Crystal  Space group  observed  Functional  Remark  Magnetic moment [μB/atom]
CaY2Pd3Al3  Amm2  -  r²SCAN+rVV10  -  0.00
Sc4PtZn3  Pmmm  -  r²SCAN  -  0.00
BaZn2Ge2  I4/mmm  -  r²SCAN  -  0.00
Nb4CrSi3  I4/mcm  -  GGA-PBEsol  -  0.00
Sc4O  Cmce  -  GGA-PBEsol  the magnetic order is undecided  0.28
Ni2Ga3  P-3m1  -  r²SCAN  -  0.00
NbBe2  P6_3/mmc  -  r²SCAN+rVV10  -  0.00
DyAl2  Fd-3m  saturation moment per atom 3.21 μB (C15)  r²SCAN  4f moments left out  0.00
Hf3AlN  Cmcm  -  r²SCAN  -  0.00
Sr2CeO4  Pbam  -  HSE06  -  0.00
α-LiIO3  -  -  r²SCAN+U  -  0.00
NdZn3P3  P63/mmc  -  HSE06  4f moments left out  0.00